Computed values

* cobalt (Fm-3m, no. 225), Cu solute atom at the (111) surface, unreconstructed, with the B step (close-packed, with a triangular microfacet), on the vicinal (332) surface with terraces 11.3 Å wide, one Cu per 7.3 Å of step, with Cu attached to the step as an adatom: RPBE on rescaled PBEsol geometries local magnetic moment on Cu 0.1 μB